{"compound": "clean amorphous HfO2", "system": "tetrakis(ethylmethylamido)hafnium adsorbed, 1.19 nm² cell", "method": "transition-state theory on HSE06-D3(BJ)//r²SCAN+rVV10", "remark": "not checked against measurements; crowded by its periodic images; one patch of a glass that a learned potential made; the adsorbed molecule has a nearly broken bond", "Arrhenius parameter Ea of molecular desorption at 250 °C [eV]": 3.83, "decadic logarithm of the molecular desorption rate constant in s⁻¹ at 150 °C": -23.3, "decadic logarithm of the molecular desorption rate constant in s⁻¹ at 250 °C": -14.6, "decadic logarithm of the molecular desorption rate constant in s⁻¹ at 350 °C": -8.7, "decadic logarithm of the molecular desorption rate constant in s⁻¹ at 450 °C": -4.5}
{"compound": "(110)-oriented Mo with a (2×1) superstructure of O in threefold hollows (one O per two surface Mo atoms)", "system": "HfCl4 adsorbed, 1.12 nm² cell", "method": "transition-state theory on r²SCAN+rVV10", "remark": "not checked against measurements", "Arrhenius parameter Ea of molecular desorption at 250 °C [eV]": 2.34, "log10 of the attempt frequency for molecular desorption in s⁻¹ at 250 °C": 16.8, "decadic logarithm of the molecular desorption rate constant in s⁻¹ at 150 °C": -11.1, "decadic logarithm of the molecular desorption rate constant in s⁻¹ at 250 °C": -5.8, "decadic logarithm of the molecular desorption rate constant in s⁻¹ at 350 °C": -2.2, "decadic logarithm of the molecular desorption rate constant in s⁻¹ at 450 °C": 0.4}
{"compound": "clean (0001) facet of Ru", "system": "(cyclopentadienyl)tris(dimethylamido)hafnium adsorbed on a full inhibitor layer of trimethoxy(propyl)silane (bound by Si(nPr)(OMe)3 → SiC6H15O3* + ½ H2; 1.9 per nm²), 1.57 nm² cell", "method": "transition-state theory on r²SCAN+rVV10", "remark": "not checked against measurements; with estimated vibrations", "Arrhenius parameter Ea of molecular desorption at 250 °C [eV]": 0.67, "log10 of the attempt frequency for molecular desorption in s⁻¹ at 250 °C": 19.1, "decadic logarithm of the molecular desorption rate constant in s⁻¹ at 150 °C": 11.0, "decadic logarithm of the molecular desorption rate constant in s⁻¹ at 250 °C": 12.6}
{"compound": "a-WO3 surface (4.1 OH nm⁻²) representing the native oxide of tungsten", "system": "MoF6 adsorbed, 1.46 nm² cell", "method": "transition-state theory on ωB97M-V//r²SCAN+rVV10", "remark": "not checked against measurements; one patch of a glass that a learned potential made", "Arrhenius parameter Ea of molecular desorption at 250 °C [eV]": 0.39, "decadic logarithm of the molecular desorption rate constant in s⁻¹ at 150 °C": 10.6, "decadic logarithm of the molecular desorption rate constant in s⁻¹ at 250 °C": 11.5, "decadic logarithm of the molecular desorption rate constant in s⁻¹ at 350 °C": 12.1, "decadic logarithm of the molecular desorption rate constant in s⁻¹ at 450 °C": 12.5}
{"compound": "amorphous Si3N4 film surface with NH2 and NH site densities of 4.3 and 4.3 nm⁻², respectively", "system": "Mo(CO)6 adsorbed on a full inhibitor layer of butanoic acid (bound by nPrCOOH + NH2* → C4H7O2* + NH3; 4.3 per nm²), less one molecule per cell,, 1.16 nm² cell", "method": "transition-state theory on HSE06-D3(BJ)//r²SCAN+rVV10", "remark": "not checked against measurements; one patch of a glass that a learned potential made; the slab has a lower form; with estimated vibrations", "Arrhenius parameter Ea of molecular desorption at 250 °C [eV]": 0.55, "decadic logarithm of the molecular desorption rate constant in s⁻¹ at 150 °C": 9.9, "decadic logarithm of the molecular desorption rate constant in s⁻¹ at 250 °C": 11.1, "decadic logarithm of the molecular desorption rate constant in s⁻¹ at 350 °C": 12.0}
{"compound": "OH-terminated amorphous SiO2 (4.1 OH nm⁻²)", "system": "Hf(NO3)4 adsorbed, 1.45 nm² cell", "method": "transition-state theory on ωB97M-V//r²SCAN+rVV10", "remark": "not checked against measurements; one patch of a glass that a learned potential made; the slab has a lower form", "Arrhenius parameter Ea of molecular desorption at 250 °C [eV]": 1.50, "decadic logarithm of the molecular desorption rate constant in s⁻¹ at 150 °C": 2.8, "decadic logarithm of the molecular desorption rate constant in s⁻¹ at 250 °C": 6.3, "decadic logarithm of the molecular desorption rate constant in s⁻¹ at 350 °C": 8.6, "decadic logarithm of the molecular desorption rate constant in s⁻¹ at 450 °C": 10.2}
{"compound": "OH-terminated amorphous TiO2 (4.1 OH nm⁻²)", "system": "bis(ethylcyclopentadienyl)ruthenium adsorbed on a full inhibitor layer of bis(dimethylamino)dimethylsilane (bound by SiMe2(NMe2)2 + H* → SiC4H12N* + C2H7N; 2.0 per nm²), 1.46 nm² cell", "method": "transition-state theory on HSE06-D3(BJ)//r²SCAN+rVV10", "remark": "not checked against measurements; one patch of a glass that a learned potential made; with estimated vibrations", "Arrhenius parameter Ea of molecular desorption at 250 °C [eV]": 0.78, "decadic logarithm of the molecular desorption rate constant in s⁻¹ at 150 °C": 8.9, "decadic logarithm of the molecular desorption rate constant in s⁻¹ at 250 °C": 10.7, "decadic logarithm of the molecular desorption rate constant in s⁻¹ at 350 °C": 11.9}
{"compound": "bare W(110)", "system": "tetrakis(dimethylamido)hafnium adsorbed on a full inhibitor layer of methoxytrimethylsilane (bound by SiMe3(OMe) → SiC4H11O* + ½ H2; 2.7 per nm²), less one molecule per cell,, 1.48 nm² cell", "method": "transition-state theory on optB88-vdW//r²SCAN+rVV10", "remark": "not checked against measurements; its electronic state is in doubt; with estimated vibrations", "Arrhenius parameter Ea of molecular desorption at 250 °C [eV]": 1.20, "decadic logarithm of the molecular desorption rate constant in s⁻¹ at 150 °C": 4.8, "decadic logarithm of the molecular desorption rate constant in s⁻¹ at 250 °C": 7.6, "decadic logarithm of the molecular desorption rate constant in s⁻¹ at 350 °C": 9.4}